First-principles data

Compound  Space group  System  Method  Remark  Result
m-hafnium oxide  -  nearest-neighbor Hᵢ–Hᵢ pair, spin-polarized, total moment 0 μB at charge state +2 and 1 μB at charge state +1  HSE06  one charge is never the lowest (negative U); the pair isn't bound at some charges; from an extrapolated curve; such values missed their lab check  reorganisation energy λ for q = +1, starting at the q = +2 equilibrium geometry 0.68 eV; Huang–Rhys factor in charge state +1, starting from the geometry of charge state +2 17
otherwise hydrogen-covered GaN(0001) surface  -  reaction SiH2(g) + NH2* → NH(SiH3)* (insertion in a surface bond) at a surface Ga atom, θ_H = 0.75 ML, neighbouring Ga site occupied by H, cell area 1.05 nm²  r2SCAN+rVV10  a structure isn't fully relaxed; the surface rearranged as it relaxed  ΔZPE of the transition state relative to the separated reactants -0.04 eV; zero-point energy correction to the adsorption energy before reaction 0.20 eV; zero-point vibrational energy (ZPVE) correction to the reaction energy of the product relative to the separated reactants 0.07 eV
an extra Ru atom in hydrogenated amorphous carbon (a-C:H) with 36% H  -  mean over cells' lowest sites  PBEsol on r2SCAN geometries  not checked against measurements; the glass is a bond-switching model; inside a band  double donor level (2+/+) above Ev -0.91 eV
gaseous CH3CCHC(O)CH3  -  -  ωB97M-V//ωB97X-D3(BJ)  not checked against measurements  adiabatic ionisation potential (AIP) 7.38 eV
rutile GeO2  P42/mnm  Cu migration by the interstitial mechanism, path: the lowest for long-range travel along one line, charge +2  HSE06  not checked against measurements  migration energy ΔEm 0.39 eV; activation volume for migration (positive when the barrier increases with pressure) 0.7 Å³
(2×1)-reconstructed Si(100) surface with each dimer atom capped by one H  -  C atom (in CH3O; bonded to 3 H and O) of reacted HCHO (turned into CH3O (with H from the slab, on Si)), surface concentration Γ = 0.85 nm⁻²  r2SCAN on r2SCAN+rVV10 geometries  other products may be lower  initial-state Bader charge of C (no core hole) 0.51 e; net Bader charge of the core-ionized carbon atom, core-hole charge included -0.59 e; ΔN_Bader of the adsorbate (core-hole state minus ground state, overestimates charge transfer) 0.18
neutral V atom interacting with a neutral Rh atom in vacuum  -  energetically most favorable electronic state identified  scalar-relativistic r2SCAN  -  E_HOMO at R = 0.6 Å -3.07 eV; E_HOMO at R = 0.7 Å -3.85 eV; E_HOMO at R = 0.8 Å -3.94 eV; E_HOMO at R = 0.9 Å -4.11 eV; E_HOMO at R = 1 Å -2.91 eV; E_HOMO at R = 1.1 Å -3.30 eV
aqueous-phase scission of the silicon–oxygen bond in Si(OH)₃-OSi(OH)₃ (a molecular model for SiO₂) by the H₂F₃⁻ ion  -  3 additional explicit water molecules, 1 M etchant, associative mechanism  ωB97M-V/SMD//B3LYP-D4  this method missed its lab check  Gibbs free energy barrier at 25 °C (largest rise from the reactants or any preceding minimum) 35.8 kJ mol⁻¹; log10(k_Eyring/s⁻¹) per bond at 25 °C with 1 mol/L etchant 6.5; log k2 (Eyring, per bond, k2 in M⁻¹ s⁻¹, 25 °C, infinite dilution) 7.2
nitrogen substituting for oxygen together with added hydrogen near the amorphous HfO₂/amorphous InGaZn₄O₇ interface  -  in the amorphous InGaZn₄O₇, 0.5 Å away from interface 1  HSE06  one site in one model; a metastable level; the glass itself may hold the carrier; the passivant doesn't stay bonded at the defect; its depth differs with its charge; this method missed its lab check  defect level (+2/+1) above EV of a-InGaZn₄O₇ 2.05 eV
gas-phase reaction Sb(tBu)3 → Sb(tBu)2 + tBu  -  -  a collision-limit estimate on r2SCAN-D4//PBE0-D3(BJ)  not checked against measurements  maximum possible log10 k∞ at 200 °C, k∞ in s⁻¹ 3.3; maximum possible log10 k∞ at 300 °C, k∞ in s⁻¹ 6.3; maximum possible log10 k∞ at 400 °C, k∞ in s⁻¹ 8.5
H₂S on a fluorinated bixbyite Y₂O₃(111) slab with 3.1 F in bridging sites per nm²  -  molecularly adsorbed at 0.52 per nm²  RPBE-D3//r2SCAN+rVV10  not checked against measurements; at best metastable, as a reacted form is lower in r2SCAN+rVV10  adsorption energy, defined as E(adsorbate/surface) − E(surface) − E(free adsorbate) -0.64 eV
a-Ga₂O₃  -  O atom (bonded to 3 Ga at 1.88 to 1.94 Å), quenched sample no. 2, free of defects  r2SCAN with semicore states  such values missed their lab check; a learned potential made the glass  C_Q (e²qQ/h) of ¹⁷O 5.48 MHz